DFT results

1. NaCd2GaSe4 (space group I-42m, no. 121): DFT-r2SCAN computed energy gap 1.56 eV
2. SrYAgS3 (space group Cmcm, no. 63): DFT-r2SCAN formation energy -1.88 eV atom⁻¹
3. Ta2Pb2CGe3 (space group Pmm2, no. 25): MS2 computed energy gap 0.00 eV
4. MgCdSeS (space group Pmm2, no. 25): HSE03 volume 20.5 A^3/atom